Calculated properties

Task: estimate the r2SCAN+D3(BJ) result for Sb4SSe3Te2 (space group #160).
Answer: lattice constant a 4.091 Å, lattice constant c 58.59 Å, density 5.931 g/cm³ and mean distance to the nearest neighbour 2.862 Å

Q: What does r2SCAN give for InGaAsSb (space group P4mm) (-0.75% biaxial strain in the (001) plane)?
A: The lattice constant a is 3.833 Å, the lattice constant c is 7.003 Å, the density is 6.154 g/cm³, the mean distance to the nearest neighbour is 2.657 Å, the shortest distance from Ga to its first shell of neighbours is 2.717 Å and the longest distance from Ga to its first shell of neighbours is 2.751 Å.

Task: estimate the r2SCAN result for Y6C2NO3 (space group #12) (at 4 GPa).
Answer: lattice constant a 5.988 Å, lattice constant b 10.38 Å, lattice constant c 5.958 Å, density 5.898 g/cm³, mean distance to the nearest neighbour 2.426 Å and shortest distance from O to its first shell of neighbours 2.462 Å

Task: estimate the r2SCAN result for Al5BN6 (space group #157) (uniaxially strained by +2% along [0001]).
Answer: lattice constant a 5.218 Å, lattice constant c 4.924 Å, density 3.286 g/cm³, mean distance to the nearest neighbour 1.771 Å, shortest distance from B to its first shell of neighbours 1.632 Å and longest distance from B to its first shell of neighbours 1.646 Å